Computed values

Compound	System	Method	Remark	Result
In-Zn-O in the amorphous phase (In:Zn at. ratio 1:1)	O atom (bonded to 3 In and 1 Zn; 3.58 Å from the defect) at an O vacancy with one H 2.3 Å away (charge -1; as H on metal; the missing O was bonded to 1 In and 3 Zn; the metals nearest to the vacant site are In at 1.5 Å, Zn at 1.7 Å, Zn at 1.9 Å, Zn at 2.4 Å and Zn at 3.4 Å)	HSE06 on r2SCAN geometries	such values missed their lab check; a learned potential made the glass; it may ionize in a larger cell; metals trap two of the electrons, and in HSE06 such forms are almost never as stable as charge +1	NQCC C_Q for ¹⁷O 2.54 MHz
amorphous SiO2 with 4.1 OH per nm²	band of the O-H stretch of OH bonded to Si (2 modes per cell) at the reacting site before the step O-H* + SiMe3(OMe) → O-SiMe2(OMe)* + CH4, 1.5 nm² cell	rev-vdW-DF2	not checked against measurements; one small patch, and a learned potential made the glass	I<sub>IR</sub> per cell (E ⊥ surface) 100 km/mol